Compound, Space group, Functional, Remark, Result
LuNi2Si3, I4/mmm, r2SCAN meta-GGA, the magnetic order is undecided, net moment 0.00 μB/atom
Ba3W2O9 (barium tungsten oxide), "R-3c, #167", DD-r²SCANH with spin-orbit coupling, -, excess of the least direct gap over the band gap by DD-r2SCANH 0.04 eV
ZnAu2BrCl3, Ima2, TASK, -, calculated excess of the least direct gap over the band gap in TASK 0.22 eV
In3TaSe4 (indium tantalum selenide), "I-43m, #217", HSE06 with spin-orbit coupling, -, calculated band gap 2.14 eV
LiRh6Si4 (lithium rhodium silicide), "P-6m2, #187", DFT (PBEsol), -, logarithmic mean energy of the phonons that couple 20.5 meV; product of λ and the phonons' mean square energy 168 meV²
Li2Si5O11, "C2, #5", r²SCAN+rVV10, -, net moment 0.00 μB/atom
In2Mg2SeS4, "P-3m1, #164", Boltzmann equation in r²SCAN+rVV10, -, "mean lattice thermal conductivity at 300 K by the Boltzmann equation in r2SCAN 6.53 W/(m K); lattice thermal conductivity in its worst direction at 300 K by the Boltzmann equation in r2SCAN 1.61 W/(m K); share of the lattice thermal conductivity that is tunnelling between modes at 300 K by the Boltzmann equation in r2SCAN 2 %; mean width of the phonons, as a share of their frequency, in r2SCAN with dispersion forces at 300 K 2.3 %; ratio of the lattice thermal conductivity in r2SCAN with dispersion forces at 300 K in the best direction to that in the worst 5.6"
BaN3Cl, "P2_1/m, #11", r2SCAN meta-GGA, -, "electronic permittivity 3.08; lowest optical vibration at Γ 63 cm⁻¹; highest vibration at Γ, with the longitudinal shift 2208 cm⁻¹"
IrPdB (iridium palladium boride), "Fdd2, #43", r2SCAN meta-GGA, -, share of sunlight that a flat surface absorbs 42 %; plasmonic quality −ε1/ε2 at 633 nm 0.03; reflectance at 633 nm 52 %; transmittance of daylight through a film 10 nm thick 26 %
TiSi5N8, I-4, r2SCAN meta-GGA, -, strongest infrared line between 770 and 1250 cm⁻¹ 777 cm⁻¹; share of the strongest infrared line between 770 and 1250 cm⁻¹ in the strength of all 47 %; strength of the strongest infrared line between 770 and 1250 cm⁻¹ 9798 km/mol per formula unit; strength per volume of all the infrared lines between 770 and 1250 cm⁻¹ 122.69 km/mol per Å³
RbCuTe2 (rubidium copper telluride), "P4/nmm, #129", r²SCAN+rVV10, -, volume 30.7 Å³/atom
AgSnCl3 (silver tin chloride), "R3c, #161", "r²SCAN, of the electrons alone, at long wavelengths", -, birefringence 0.096; refractive index 2.031
BaIn2As2 (barium indium arsenide), "P6_3/mmc, #194", HSE06 hybrid DFT, -, density 5.67 g/cm³
Pb2Al2O5, C2/c, r2SCAN meta-GGA, -, static permittivity 24.2
BaBiS2F, P21/m, r2SCAN meta-GGA, -, electronic permittivity 7.04
rutile NiF2, P42/mnm, "derived from harmonic phonons (r²SCAN+U, with PBE+U's Born charges)", -, harmonic heat capacity per volume at 298 K by r2SCAN+U 3.10 MJ/(m³·K)
NbPtSn intermetallic, "P6_3mc, #186", r2SCAN meta-GGA, -, net moment 0.00 μB/atom
Ruddlesden–Popper SnCs2I4, -, HSE06 hybrid DFT, -, calculated least direct gap 1.17 eV
CoNiBeSi (cobalt nickel beryllium silicide), "P4_2/mmc, #131", r2SCAN meta-GGA, -, density 6.64 g/cm³; energy above competing phases 1 meV/atom; cohesive energy 4.97 eV/atom; states at Fermi level 0.25 per eV per atom
LiPdCd2, Fm-3m, "r²SCAN, from the optical spectrum", -, plasma energy of the free electrons 8.04 eV
Nb4CoBe intermetallic, "P4/mcc, #124", r2SCAN meta-GGA, -, density 8.00 g/cm³; energy above competing phases 51 meV/atom; cohesive energy 5.78 eV/atom; states at Fermi level 1.07 per eV per atom
La4BC5, "P4/mmm, #123", r2SCAN meta-GGA, -, calculated band gap 0.00 eV
ScCuSn, P63mc, DFT (PBEsol), -, volume 18.5 Å³/atom
PaPtIn intermetallic, "F-43m, #216", "PBEsol, at 300 K with vibrations", -, volume at 300 K with vibrations by PBEsol 24.07 Å³ per atom